Within r2SCAN, a dilute Sc solute in C40 NbSi2 [P6222] is found to have a ΔH_sol(Sc on Nb site) of -0.98 eV, a solution energy of Sc on the Nb site at saturation of 0.76 eV, a ΔV per Sc-for-Nb substitution of 4.0 Å^3 and a Sc–vacancy binding energy for Sc on the Nb site of 0.18 eV.